{"formula": "Y2PtZn", "sg": "P4/mmm", "xc": "r2SCAN meta-GGA", "bulk elastic modulus [GPa]": 85}
{"formula": "famatinite Cu3SbS4", "sg": "I-42m", "case": "-1.6% uniaxial strain along [110]", "xc": "DFT (PBEsol)", "density of states within about 0.2 eV of the Fermi energy [states/eV per atom]": 0.248, "E(ε) − E(0) [meV/atom]": 1.218, "uniaxial stress σ (positive in tension) [GPa]": -1.227}